Computed values

compound & space group & system & theory & remark & Debye temperature from elastic constants [K] & experimental value \\
\hline
Cd2SeO & Cm & - & DFT-r2SCAN & - & 168.3 & - \\
ordered SrS$_{0.25}$Se$_{0.75}$ & Pmmm, No. 47 & - & PET-MAD-S 1.6 (machine-learned potential) & - & 287.6 & - \\
In2AlBAs4 & Amm2 & - & PET-OMAD-S (machine-learned potential) & - & 295.3 & - \\
CaYNi2 & P4/mmm & - & DFT-PBEsol & - & 303.2 & - \\
HfGaAl2 & I4/mmm & - & DFT-PBEsol & - & 432.8 & - \\
orthorhombic lead(II) chloride & - & external pressure of 8 GPa & DFT-PBEsol & - & 204.2 & PbCl2 (orthorhombic, Pnma) at ambient pressure: Debye temperature = 148.7 K (298 K, from elastic constants, from Hill average velocities, Brillouin scattering elastic constants) \\
Mg$_3$Hg$_2$ZnS$_6$ & P3m1, No. 156 & - & DFT-PBEsol & - & 236.8 & - \\
In$_3$Al$_2$P$_2$As$_3$ & Imm2, No. 44 & - & MACE-MPA-0 (machine-learned potential) & - & 286.2 & - \\
TiZrMoSi6 & P2 & - & DFT-PBEsol & - & 679.0 & - \\
Cu4HfTe4 & I-42m & - & DFT-PBEsol & - & 232.0 & - \\
Cu$_2$HgGeSe$_2$Te$_2$ & Fmm2, No. 42 & - & DFT-PBEsol & - & 205.2 & - \\
YSc$_4$InN$_6$ & P3m1, No. 156 & - & DFT-PBEsol & - & 711.1 & - \\
Mg$_2$Y & I4/mmm, No. 139 & - & DFT-HSE06 & - & 316.9 & - \\
Ga$_3$AlPBi$_3$ & Amm2, No. 38 & - & DFT-PBEsol & - & 199.1 & - \\
VRuNi$_2$ & P4/mmm, No. 123 & - & SOGGA & - & 545.4 & - \\
TiTaNbAl$_9$ & Fmm2, No. 42 & - & DFT-PBEsol & - & 599.2 & - \\
MgIn$_2$GeN$_4$ & I-42m, No. 121 & - & DFT-r2SCAN & - & 482.1 & - \\
Ga$_2$B$_5$N$_6$P & R3m, No. 160 & - & DFT-PBEsol & - & 956.5 & - \\
VPd$_2$Au & P4/mmm, No. 123 & - & DFT (LDA) & - & 316.9 & - \\
Li6NI3 & P-3m1 & - & DFT-PBEsol & - & 267.8 & - \\
KSeO$_2$H & P2$_1$/m, No. 11 & - & DFT-PBEsol & - & 242.5 & - \\
Mn$_9$Co$_2$Pt & P-3m1, No. 164 & - & PET-OMat-S (machine-learned potential) & - & 439.6 & - \\
RbScIn$_2$Cl$_6$ & R3, No. 146 & - & DFT-PBEsol & - & 97.87 & - \\
PdAu$_2$In & P4/mmm, No. 123 & - & DFT-r2SCAN & - & 177.2 & - \\
HgMg$_3$S$_2$Se$_2$ & Pmm2, No. 25 & - & DFT-PBEsol & - & 224.0 & - \\
Mo$_2$SnC & P-6m2, No. 187 & - & DFT-HSE06 & - & 465.6 & - \\
InGaAlN$_3$ & Cmc2$_1$, No. 36 & - & PET-MAD-S 1.6 (machine-learned potential) & - & 576.9 & - \\
IrPdSi$_2$ & Pmn2$_1$, No. 31 & - & DFT-PBEsol & - & 424.0 & - \\
Y$_2$PtZn & P4/mmm, No. 123 & - & DFT-HSE06 & - & 258.5 & - \\
Ba$_2$Cu$_2$In & Immm, No. 71 & - & DFT-r2SCAN & - & 163.5 & - \\
MnRuPdAl & F-43m & - & DFT-PBEsol & not the ground state & 461.3 & - \\
Mo$_2$RuNi & P4/mmm, No. 123 & - & DFT-PBEsol & - & 485.3 & - \\